Formula & Space group & Method & Result & expt. \\
\hline
antifluorite Mg2Si & - & r2SCAN & ρ 2.01 g/cm^3; decomposition energy (negative if stable) -87 meV per atom; cohesive energy 2.90 eV atom⁻¹ & density = 1.94 g/cm³ (cubic, 298 K) \\
Fe7Si3 & R-3m & r2SCAN & ρ 7.37 g/cm^3; decomposition energy (negative if stable) 37 meV per atom; cohesive energy 4.86 eV atom⁻¹; electronic density of states at the Fermi level N(EF) 0.62 per eV per atom & - \\
Ac2O2(O2) & C2/m & r2SCAN & ρ 8.32 g/cm^3; decomposition energy (negative if stable) -83 meV per atom; cohesive energy 6.16 eV atom⁻¹ & - \\
ZnTeO4 & Cmmm & r2SCAN & ρ 6.28 g/cm^3; decomposition energy (negative if stable) 26 meV per atom; cohesive energy 3.74 eV atom⁻¹ & - \\
Ni3PdAs4 & P-3m1 & r2SCAN & ρ 8.12 g/cm^3; decomposition energy (negative if stable) 34 meV per atom; cohesive energy 3.98 eV atom⁻¹; electronic density of states at the Fermi level N(EF) 0.46 per eV per atom & - \\
Fe3Co3Ni2 & R-3m & r2SCAN & ρ 8.52 g/cm^3; decomposition energy (negative if stable) 70 meV per atom; cohesive energy 4.79 eV atom⁻¹; electronic density of states at the Fermi level N(EF) 0.69 per eV per atom & - \\
Co3AlO6 & R3 & r2SCAN & ρ 5.88 g/cm^3; decomposition energy (negative if stable) 21 meV per atom; cohesive energy 5.28 eV atom⁻¹ & - \\
BaTiV2O6 & Cmc21 & r²SCAN+U & ρ 4.39 g/cm^3; decomposition energy (negative if stable) 50 meV per atom & - \\